Simulation summary

According to HSE06 on r²SCAN geometries, an O atom (bonded to 1 In and 2 Zn; 3.38 Å from the defect) at interstitial H (charge -1; as a hydroxyl; nearest metals Zn at 2.4 Å, In at 2.7 Å, Ga at 3.0 Å, Zn at 3.4 Å and Zn at 4.0 Å) in InGaZnO₄ (amorphous, low density, 4.75 g/cm³) (remark: such values missed their lab check; a learned potential made the glass; metals trap two of the electrons, and in HSE06 such forms are almost never as stable as charge +1; includes a lasting rearrangement of the glass) has a ¹⁷O NMR quadrupolar coupling parameter C_Q of 5.20 MHz.